Simulation summary

Crystal & Symmetry & System & Theory & Remark & Result \\
\hline
the gas-phase reaction MoF3(OH)2 → MoF3(OH) + OH & - & - & ωB97M(2)//PBE0-D3(BJ) & not checked against measurements & BDE_298 348.1 kJ mol⁻¹ \\
rhodium cluster (n = 4) on a bare RuO2(110) substrate & - & most stable horizontal arrangement & DFT-PBEsol & the slab's magnetism may be an artefact; its magnetic state differs between methods & min. d(Rh–Rh), intracluster 2.36 Å; closest contact with a surface O atom 1.98 Å; cluster net charge from Bader analysis 1.17 e; ms of the cluster (Hirshfeld, net) 0.0 Bohr magnetons; E_adh (vs. isolated cluster at its as-adsorbed geometry, positive if bound) 8.27 eV \\
gaseous Te(CF3) & - & name: (trifluoromethyl)tellurium & CCSD(T)//ωB97X-D3(BJ) & not checked against measurements & IE_v 9.39 eV; adiabatic ionisation potential (AIP) 9.22 eV; EA_vert 2.53 eV; adiabatic EA 2.64 eV; vertical detachment energy of the anion 2.74 eV \\
the gas-phase reaction LiBr → Li + Br & - & - & a collision-limit estimate on ωB97M-V//PBE0-D3(BJ) & not checked against measurements & maximum possible log10 k∞ at 200 °C, k∞ in s⁻¹ -29.9; maximum possible log10 k∞ at 300 °C, k∞ in s⁻¹ -22.1; maximum possible log10 k∞ at 400 °C, k∞ in s⁻¹ -16.6 \\
O-terminated TiN(111) (1 ML of O on the sites of the next N layer, with H on one third of the O atoms) & - & C atom (in C5H14AlO; bonded to 3 H and Al; one of 2 alike) of reacted AlMe2(OiPr) (turned into C5H14AlO (with H from the slab, on O)), coverage 1.08 × 10¹⁴ cm⁻² & r2SCAN ΔSCF on r2SCAN+rVV10 geometries & not checked against measurements; an idealized termination; other products may be lower & initial-state part of the C 1s shift (relative to C bonded to 3 H and Al in gaseous AlMe2(OiPr), after adding the adsorbate-free surface's work function) -0.36 eV \\
a-InZnO (In:Zn = 1:3) & - & O atom (bonded to 2 In and 2 Zn; 2.88 Å from the defect) at an O vacancy holding one H (charge +1; as H on metal; the missing O was bonded to 2 In and 2 Zn; nearest metals Zn at 1.8 Å, In at 2.2 Å, In at 2.4 Å, Zn at 2.6 Å and Zn at 3.0 Å) & HSE06 on r2SCAN geometries & such values missed their lab check; a learned potential made the glass & ¹⁷O C_Q 2.51 MHz \\
Ir(111) (clean surface) & - & surface Ir atom (bonded to 9 Ir, and to Si of the adsorbate; 0.1 Å above the adsorbate-free surface's top heavy atom; one of 2 alike) beside intact adsorbed SiF2, coverage 0.98 × 10¹⁴ cm⁻² & r2SCAN on r2SCAN+rVV10 geometries & - & Bader charge on Ir in the ground state -0.51 e; Bader charge on Ir in the core-hole state, including the charge of the hole -0.62 e \\
gaseous AuCl(CO)⁻ & - & doublet, anion of: carbonylchlorogold & ωB97X-D3(BJ) & - & stockholder (Hirshfeld) charge on Au 0.01 e; stockholder (Hirshfeld) charge on Cl -0.53 e; CO ligand charge (Hirshfeld) -0.48 e; Hirshfeld spin density on Au 0.21; Hirshfeld spin density on Cl 0.05; Hirshfeld ρs(CO ligand) 0.74 \\
reaction of Ti(CH3)Cl3 with SiH4 to form Ti(SiH3)Cl3 and CH4 in the gas phase & - & - & transition-state theory with Eckart tunneling on r2SCAN-D4//ωB97X-D3(BJ) & not checked against measurements & log₁₀ of the rate coefficient in cm³ molecule⁻¹ s⁻¹ at 100 °C in the high-pressure limit -28.3; log₁₀ of the rate coefficient in cm³ molecule⁻¹ s⁻¹ at 200 °C in the high-pressure limit -25.1; log₁₀ of the rate coefficient in cm³ molecule⁻¹ s⁻¹ at 300 °C in the high-pressure limit -23.0; log₁₀ of the rate coefficient in cm³ molecule⁻¹ s⁻¹ at 400 °C in the high-pressure limit -21.4 \\
splitting of Al(CH3)2F* into co-products Al(CH3)F* and CH3* on the (111) face of rhodium & - & - & optB88-vdW//rev-vdW-DF2 & this method puts whole depositions too far uphill & ΔE_rxn (species adsorbed separately) -0.12 eV \\
OH-terminated a-WO3 (4.1 OH/nm²) as a model for tungsten native oxide & - & reaction HfCp(NMe2)3 → Hf(C5H5)(NMe2)2* + NMe2* (HfCp(NMe2)3 = (cyclopentadienyl)tris(dimethylamido)hafnium), in-plane cell area 1.46 nm² & rev-vdW-DF2//r2SCAN+rVV10 & r2SCAN+rVV10 missed its lab check on barriers; one patch of a glass that a learned potential made & activation barrier from the adsorbed state 0.19 eV; apparent activation energy relative to the separated reactants -1.27 eV \\
gaseous SnPhCl3⁻ & - & doublet, anion of: trichloro(phenyl)tin & ωB97X-D3(BJ) & - & lowest Hirshfeld spin population on a single Cl atom 0.06; highest Hirshfeld spin population among the chlorine atoms 0.18 \\
the reaction Al(C2H5)Cl2* → Al(C2H5)Cl* + Cl* on Al-terminated θ-CuAl2(001) & - & - & optB88-vdW//rev-vdW-DF2 & the same calculation in rev-vdW-DF2 missed its lab check & transition-state energy relative to the adsorbed reactant 0.26 eV; Ea,app (from the gas-phase reactant) -1.51 eV \\
gaseous GaH2Et & - & name: ethyldihydridogallium & ωB97M-V//ωB97X-D3(BJ) & - & Ga 4p character of the excess-electron orbital in the relaxed anion 74 %; Ga 4s character of the excess-electron orbital in the relaxed anion 11 %; H 1s character of the excess-electron orbital in the relaxed anion 7 %; residual weight of the relaxed anion's extra-electron orbital after projecting out the occupied free-atom shells 4 %; r_rms of the extra electron's orbital in the relaxed anion 2.2 Å \\
GaN & F-43m, cubic & N-site Se at the (111) ISF, q = +1 & HSE06 on r2SCAN geometries & not checked against measurements & dopant segregation energy at the site closest to the fault plane, taken from the side of the polar fault with the lower dopant energy, negative values meaning segregation is favored 0.200 eV; dopant segregation energy at the most favorable site near the fault, taken from the side of the polar fault with the lower dopant energy, negative values meaning segregation is favored -0.047 eV \\
the gas-phase dissociation Rh(OAc) → Rh + OAc & - & - & CCSD(T)//ωB97X-D3(BJ) & not checked against measurements; a ground state's spin is unsure; an atom's spin-orbit lowering may be too small & BDE(0 K) 3.66 eV \\
WSi2 & I4/mmm, tetragonal & vacancy-mediated migration of nickel, W sublattice, paired with V_W, rich limits at the elemental references or the onset of spontaneous vacancy formation, other compounds not considered & DFT-r2SCAN & this method missed its lab check; may not be converged with the cell's size; an upper bound; diffusion in real samples may be far faster & W-rich activation energy for diffusion via equilibrium vacancies 9.82 eV; Si-rich activation energy for diffusion via equilibrium vacancies 8.89 eV \\
CH3CH2OH* dissociation to CH3CHOH* + H* at the (0001) surface of ruthenium & - & - & rev-vdW-DF2 & not checked against measurements & ΔE_rxn (species adsorbed separately) -0.22 eV \\
bimolecular gas-phase addition step HCHO + MoO2F2 → Mo(HCOO)(OH)F2 & - & - & PBE0-D3(BJ)//ωB97X-D3(BJ) & not checked against measurements & enthalpy of the transition state at 298 K relative to the separated reactants for step 2 of 2 on the triplet pathway 223.0 kJ mol⁻¹ \\
amorphous In-Ga-Zn-O (In:Ga:Zn = 3:2:1) & - & Zn atom (bonded to 4 O; 2.47 Å from the defect) at an O vacancy holding one H (charge +1; as H on metal; the missing O was bonded to 2 In, 1 Ga and 1 Zn; nearest metals Ga at 1.9 Å, Zn at 2.5 Å, In at 2.7 Å, In at 3.1 Å and In at 3.6 Å) & DFT-r2SCAN & such values missed their lab check; a learned potential made the glass & zinc-67 quadrupolar coupling C_Q 34.0 MHz; EFG tensor asymmetry 0.46 \\
gas-phase ionizing electron–TiH3Cl collision yielding H + TiH2Cl⁺ + 2e with the ion in a rearranged structure & - & - & PBE0-D3(BJ)//ωB97X-D3(BJ) & not checked against measurements & thermochemical threshold at 0 K 9.54 eV \\
w-AlN:Sc with Sc at 4.17% of cation sites & - & fully relaxed, one Al46Sc2N48 SQS, uniform switching through the layered hexagonal (P6_3/mmc) structure & DFT-r2SCAN & - & half the switched polarization along c 132.2 μC/cm2 \\
C2H6(ads) → 2 CH3(ads) on Al3Ti(110) with Al termination & - & - & RPBE//rev-vdW-DF2 & - & transition-state energy relative to the adsorbed reactant 2.90 eV; Ea,app (from the gas-phase reactant) 2.98 eV \\
gas-phase reaction Zn(tBu)2 → ZnH(tBu) + Me2C=CH2 & - & - & r2SCAN-D4//PBE0-D3(BJ) & not checked against measurements & enthalpy of reaction at 298 K 73.4 kJ mol⁻¹ \\
α-BeO & - & point defect As_O, defect charge -1, conc. 1E20 cm-3, w/o free-carrier scattering, directional avg. & r2SCAN + T-matrix and Boltzmann transport & this method missed its lab check on dopants that give free carriers; the change in the bonds probably reaches beyond the atoms calculated & lattice thermal conductivity at 300 K with defect scattering from the mass difference only 182 W/m-K \\
gaseous MoCl4(NH2) & - & name: amidotetrachloromolybdenum & PBE0-D3(BJ)//ωB97X-D3(BJ) & not checked against measurements & IE_v 9.09 eV; adiabatic ionisation potential (AIP) 8.94 eV; EA_vert 3.35 eV; adiabatic EA 3.64 eV; vertical detachment energy of the anion 3.84 eV \\
amorphous In-Ga-Zn-O (In:Ga:Zn = 1:2:1) & - & O atom (bonded to 3 In and 1 Ga; 2.78 Å from the defect) at an O vacancy holding two H (charge +2; as one H on metal and a hydroxyl; the missing O was bonded to 2 In, 1 Ga and 1 Zn; nearest metals Zn at 2.0 Å, Ga at 2.1 Å, In at 2.5 Å, In at 2.9 Å and Ga at 3.2 Å) & DFT-r2SCAN & such values missed their lab check; a learned potential made the glass & ¹⁷O C_Q 1.90 MHz; EFG tensor asymmetry 0.86 \\
CF2 on a Ge(100)-(2×1) slab whose dimer atoms each carry one H & - & molecular adsorption, coverage 0.78 nm⁻² & r2SCAN+rVV10 & at best metastable, as a reacted form is lower in r2SCAN+rVV10 & d_min(C_ads-H_surf) 1.23 Å; largest change in d(C–F) from the free to the adsorbed molecule 0.037 Å \\
HfO2:Sc (Pca2₁, 6.25% cation-site substitution, 1.56% of O sites vacant for charge balance) & - & (111) thin film under +1% biaxial strain, one quasirandom Hf30Sc2O63 supercell & r2SCAN+rVV10 & not checked against measurements & mean static k value at fixed strain 21.8; low-frequency dielectric constant along the growth direction at constant strain 20.9; direction-averaged optical permittivity 4.69; clamped static relative permittivity along a (long axis) 19.2; κ along b (static, fixed strain) 23.2; εcc(0) at fixed strain, c being the polar axis 23.1 \\
4H-SiC & - & N_C-V_Si complex, 4H polytype, charge -2, spin 1/2, on the hexagonal site of C and the quasi-cubic site of Si, about C1 symmetry, nucleus: C with 3 Si at 1.78 Å, 3.38 Å from the atom with the most spin & PBEsol on HSE06 geometries & - & ¹³C Fermi contact term a 23.0 MHz; b(¹³C) (where A∥ = a + 2b) 11.4 MHz; net spin within the atom's Voronoi cell 0.132 electrons \\
defect complex V_O + 2 H near the heterointerface of an amorphous SiO2 film on amorphous InGaZnO4 & - & distance from interface 1 into the amorphous InGaZnO4: 0.8 Å & TASK & one site in one model; one charge is only metastable; the passivant doesn't stay bonded at the defect; includes a wider rearrangement of the stack; an unsure charge correction; its depth differs with its charge; the same calculation in HSE06 missed its lab check & defect level (+4/+3) above EV of a-InGaZnO4 2.97 eV \\
amorphous InGaZnO4 cooled from the melt at 3 K/ps & - & H atom (neighbours Zn at 1.60 Å (which has 3 O), Ga at 1.97 Å (4 O), Zn at 2.24 Å (4 O); nearest O at 2.25 and 2.48 Å) at interstitial H (charge -1; as H on metal; nearest metals Zn at 1.6 Å, Ga at 2.0 Å, Zn at 2.2 Å, Zn at 2.8 Å and Ga at 2.9 Å) & LAK on r2SCAN geometries & such values missed their lab check, which had only other elements; a learned potential made the glass; usually not the lowest form at this charge & ²H quadrupole coupling constant C_Q 0.074 MHz; EFG tensor asymmetry 0.17 \\